First-principles data

AM05 predicts that the (010) surface of SrMgAgAl2 (Imm2) (9.0 Å film) has a theoretical energy gap of 0.00 eV.
HSE06 hybrid DFT predicts that tetragonal La₂TiN₂TeS (I4mm) has a theoretical energy gap of 1.04 eV.
r2SCAN meta-GGA predicts that the (110) surface of TiMo2 (I4/mmm) (4.4 Å film) has a theoretical energy gap of 0.00 eV.
r2SCAN meta-GGA predicts that a (110) surface slab of MgCo₃Al₂ (film thickness ~8 Å) has a theoretical energy gap of 0.00 eV.